Computed values

Formula & Symmetry & Method & Wavenumber ν̃ of the most intense IR line [cm^-1] & IR intensity of the most intense mode [km/mol] & Total integrated IR intensity [km/mol] & Maximum polar LO phonon wavenumber [cm^-1] \\
\hline
Ag$_2$AuAlF$_6$ & C2/m & r²SCAN & 601 & 538 & 2568 & 667 \\
BaZnFeF$_7$ & P2$_1$/c & r²SCAN+U and HSE06 & 475 & 359 & 2691 & 582 \\
Ca$_4$AsPO & I4mm & r²SCAN & 445 & 1276 & 4576 & 487 \\
CaCu$_2$O$_4$ & I4$_1$/a & r²SCAN & 655 & 772 & 2637 & 691 \\
Ba$_2$MnSe$_3$ & Pnma & r²SCAN+rVV10 and HSE06 & 126 & 202 & 1079 & 237 \\
MnInF$_3$ & P$\bar{1}$ & r²SCAN+U+rVV10 and HSE06 & 284 & 339 & 1588 & 421 \\
Ca$_3$Be$_2$(HPO$_4$)$_2$(PO$_4$)$_2$·4H$_2$O & P$\bar{1}$ & r²SCAN & 3124 & 4266 & 33644 & 3514 \\
Cs$_3$PO$_4$ (cesium phosphate) & Pnma & r²SCAN & 986 & 876 & 3663 & 1034 \\
ScPSe$_2$S$_2$ & P$\bar{1}$ & r²SCAN+rVV10 and r²SCAN & 581 & 344 & 1997 & 599 \\
Ba$_3$Mn$_2$V$_4$O$_{14}$F$_2$ & C2/m & r²SCAN+U and HSE06 & 821 & 3284 & 15075 & 962 \\
RbV(HPO$_3$)$_2$ & Cmc2$_1$ & r²SCAN+U and HSE06 & 1056 & 1615 & 8351 & 2556 \\
CaSb4Te7 & P-3m1 & r²SCAN+rVV10 and r²SCAN & 62 & 3397 & 8268 & 228 \\
SrSnWO$_6$ & P$\bar{3}$1c & r²SCAN & 473 & 3467 & 8446 & 715 \\
NH$_4$V(NH$_3$)O(PO$_4$) & P2$_1$ & r²SCAN+U+rVV10 and HSE06 & 3181 & 1349 & 12398 & 3502 \\
Ba$_2$CaReO$_6$ & P$\bar{1}$ & PBEsol+U & 599 & 3077 & 10261 & 651 \\
InAlP$_2$S$_8$ & P222 & r²SCAN+rVV10 and r²SCAN & 450 & 1480 & 3585 & 599 \\
CoAl$_3$O$_6$ & R3 & r²SCAN+U & 590 & 3054 & 7770 & 844 \\
AuSb2F12 & P-1 & r²SCAN+rVV10 and HSE06 & 461 & 409 & 2925 & 720 \\
FeV(PO$_4$)$_2$F$_2$ & P$\bar{1}$ & r²SCAN+U and HSE06 & 824 & 5052 & 22267 & 1241 \\
SiO2 & C2/m & r²SCAN & 1101 & 593 & 2355 & 1261 \\
Yb$_2$O$_2$(CN$_2$) & P$\bar{3}$m1 & r²SCAN and HSE06 & 2126 & 4233 & 7831 & 2246 \\
orthorhombic lanthanum dititanate & Cmc2$_1$ & r²SCAN & 211 & 3209 & 16005 & 832 \\
GaO (gallium monoxide) & Imm2 & r²SCAN & 516 & 431 & 1273 & 722 \\
Cs$_2$GeCl$_6$ (cesium hexachlorogermanate) & Fm$\bar{3}$m & r²SCAN+rVV10 and r²SCAN & 294 & 722 & 1086 & 323 \\